compound  space group  case  method  remark  result  experiment
rhombohedral Zr<sub>5</sub>Ti<sub>3</sub>Tc  R3  (2-1-13) slab  DFT (r2SCAN)  -  specific surface energy 1.79 J m-2  -
AgBe₃AlO₅  No. 160  -  DFT (r2SCAN)  -  formation enthalpy -2.64 eV per atom  -
tetragonal NiBe<sub>3</sub>  I4/mmm  -  DFT (r2SCAN)  -  formation enthalpy -0.29 eV per atom  -
tetragonal Sc<sub>2</sub>CdC  P4/nmm  -  DFT-PBEsol  -  phonon-limited electrical resistivity at 300 K in the lowest-resistivity direction 31.61 μΩ cm; resistivity anisotropy ρ<sub>max</sub>/ρ<sub>min</sub> 16.11; phonon-limited electrical resistivity at 77 K from the Ziman formula 6.36 μΩ cm; phonon-limited TCR at 300 K 0.393 % per K; Drude relaxation time at 300 K 13.0 fs; PBEsol plasma energy 2.86 eV  -
Co3RuBe4  Fmm2  -  DFT (r2SCAN)  -  average volume per atom 9.4 Å^3/atom  -
Nd₂PdPtO₅  No. 10  -  DFT (r2SCAN)  -  average volume per atom 13.6 Å^3/atom  -
Ruddlesden-Popper Ca<sub>3</sub>Ti<sub>2</sub>O<sub>7</sub>  -  -  HSEsol, of the electrons alone, at long wavelengths  -  refractive index 2.112; double refraction 0.027  refractive index 2.22 (at 589 nm, greatest principal value)
trigonal Ag<sub>2</sub>Rh<sub>4</sub>Ir<sub>6</sub>Sb<sub>8</sub>Te<sub>7</sub>Se<sub>9</sub>  P3  -  r2SCAN+rVV10  -  net magnetic moment μ 0.00 μ_B/atom  -
hexagonal HoNiP  P6<sub>3</sub>/mmc  -  DFT (r2SCAN)  -  formation enthalpy -1.34 eV per atom  -
AlSb  F-43m  -  an independent-particle absorption spectrum (r2SCAN, shifted to G0W0's gap)  by direct transitions alone, 0.50 eV above the indirect gap  photon energy at α = 1 × 10⁴ cm⁻¹ 2.50 eV  -
4H-AlN  -  temperature: 300  DFT (r2SCAN)  -  lattice contribution to the thermal conductivity at 300 K, maximized over direction (Boltzmann equation, r2SCAN functional) 256.85 W/m·K; κ<sub>L</sub> (avg., isotopically pure, 300 K, r2SCAN-BTE) 240.68 W/m·K; proportion of heat-carrying phonon scattering due to four-phonon interactions in an r2SCAN BTE calculation at 300 K 2.0 %; phonon mean free path at 50% cumulative lattice thermal conductivity at 300 K (BTE, r2SCAN) 183.2 nm; lattice thermal conductivity along the a axis at 300 K from the Boltzmann transport equation with r2SCAN 256.85 W/m·K; κ<sub>L</sub> along b at 300 K (r2SCAN, phonon BTE) 256.85 W/m·K  AlN (wurtzite, P63mc): thermal conductivity 2.5 W/(cm K), or 250 W/(m K) (single crystal, 300 K)
orthorhombic DyAlO<sub>3</sub>  -  -  hybrid DFT (HSE06)  4f levels left out  calculated minimum direct band gap 7.45 eV  -
rhombohedral Ba<sub>3</sub>CaCe<sub>3</sub>ThAs<sub>8</sub>  R-3m  temperature: 300  Boltzmann equation in r2SCAN+rVV10  -  κ<sub>l</sub>,avg (300 K, phonon BTE, r2SCAN) 4.49 W/m·K; κ<sub>lat</sub> along the lowest-conductivity axis (T = 300 K, BTE, r²SCAN) 4.08 W/m·K; κ<sub>L</sub>,max/κ<sub>L</sub>,min at 300 K (r2SCAN, BTE) 1.30; average phonon broadening relative to mode frequency at 300 K from the BTE with the r2SCAN functional 0.76 %; wave-like tunneling fraction of the lattice thermal conductivity at 300 K from the Boltzmann transport equation with r2SCAN 3.97 %  -
monoclinic Te<sub>8</sub>S  C2  temperature: 300, bands: hse06, carriers: electrons, doping: 19  AMSET without the carriers' screening of phonons (r2SCAN's bands fitted to HSE06's, with spin-orbit coupling)  -  Fröhlich scattering rate for electrons in the pristine material at 300 K 10.1 per ps; thermoelectric power from AMSET for 10¹⁹ electrons/cm³ at 300 K -136 uV/K  -
tetragonal Ta<sub>8</sub>WRe<sub>3</sub>Au<sub>12</sub>  P4/mmm  gap: HSE06  Meep, on r2SCAN  -  reticle-induced offset in best focus between two pitches 7.7 nm; dense L/S contrast of the mask 92.9 %  -
cubic Y<sub>2</sub>C<sub>3</sub>  I-43d  -  DFT (r2SCAN)  -  crystallographic density D<sub>x</sub> 5.07 g/cc; ΔE vs. competing phases 70 meV atom⁻¹; E<sub>coh</sub> 6.61 eV per atom; density of states at the Fermi level 0.24 per eV per atom  density 5.09 g/cm³ (Pu2C3 type, X-ray density; prepared at 70 kbar, 1300 C, X-ray diffraction)